| Formula | Symmetry | Case | Method | Free-carrier plasma energy [eV] |
|---|---|---|---|---|
| CsZr2Te6 | Immm | wavelength: 633, thickness: 10 | r2SCAN, from the optical spectrum | 4.08 |
| LiMgGa | P-62m | - | r2SCAN, from the optical spectrum | 5.03 |
| Th-Ru compound Th7Ru3 | #186 | - | r2SCAN, from the optical spectrum | 2.04 |
| CaIn2Te (calcium indium telluride) | #123 | wavelength: 633, thickness: 10 | PBEsol, from the optical spectrum | 5.01 |
| Ca3Ni4As4 (calcium nickel arsenide) | #187 | - | r2SCAN, from the optical spectrum | 3.67 |
| Sr-Bi compound SrBi3 | #221 | - | r2SCAN, from the optical spectrum | 6.56 |
| RbSc4Se5 (rubidium scandium selenide) | #160 | - | r2SCAN+rVV10, from the optical spectrum | 2.80 |
| CsCl-type GaRu | - | - | r2SCAN, from the optical spectrum | 7.60 |
| Li-Cu-Al compound Li6Cu8Al15 | #164 | - | r2SCAN, from the optical spectrum | 5.17 |
| Ti2CdSi2N5 | #166 | - | r2SCAN+rVV10, from the optical spectrum | 4.08 |
| Sn2NbS2 | R3m | wavelength: 633, thickness: 10 | r2SCAN, from the optical spectrum | 5.70 |
| Hg3IrF6 | P-31m | - | r2SCAN, from the optical spectrum | 3.87 |
| Cd3K2BH4 | #143 | - | r2SCAN+rVV10, from the optical spectrum | 4.29 |
| NaSnTa2S4 | R-3m | wavelength: 633, thickness: 10 | r2SCAN, from the optical spectrum | 3.79 |
| Ba2BiMgO6 (barium bismuth magnesium oxide) | #225 | - | r2SCAN, from the optical spectrum | 1.53 |
| Ba2AcNb7O17 (barium actinium niobium oxide) | #10 | wavelength: 555, thickness: 200 | r2SCAN, from the optical spectrum | 2.28 |
| Li-Cd-In compound Li2Cd2In | #160 | wavelength: 300, thickness: 10 | PBEsol, from the optical spectrum | 6.19 |
| TiMo2AlC2 (titanium molybdenum aluminum carbide) | #194 | wavelength: 633, thickness: 10 | PBEsol, from the optical spectrum | 3.35 |
| Li2Sn5 | P4/mbm | - | r2SCAN, from the optical spectrum | 7.58 |
| Mg4Pt5ZnGe5 (magnesium platinum zinc germanide) | #62 | - | r2SCAN, from the optical spectrum | 3.88 |
| ScAlB4 | P6/mmm | wavelength: 555, thickness: 10 | PBEsol, from the optical spectrum | 5.74 |
| Ca-Pt-Al compound CaPt2Al2 | #129 | - | r2SCAN+rVV10, from the optical spectrum | 4.15 |
| Ba-Ag compound BaAg5 | #191 | - | r2SCAN, from the optical spectrum | 5.17 |
| Li-Pd-Pt compound Li2PdPt | #160 | - | r2SCAN, from the optical spectrum | 6.58 |